{"formula": "InGaZnO4 (amorphous)", "case": "In atom (bonded to 5 O; 3.82 Å from the defect) at interstitial H (charge -1; as H on metal; nearest metals Zn at 1.6 Å, Zn at 1.8 Å, In at 2.7 Å, In at 2.7 Å and Zn at 3.2 Å)", "xc": "DFT (r2SCAN)", "remark": "not checked against measurements; a learned potential made the glass; usually not the lowest form at this charge; includes a lasting rearrangement of the glass; without the cell's charged background, about 0.2 eV higher per unit of positive charge; with the core hole its sign may differ", "initial-state contribution to the In 1s binding energy shift from the average over In atoms in the defect-free film [eV]": 0.34, "initial-state indium 1s core-electron binding energy minus that of the same atom without the defect [eV]": 0.04}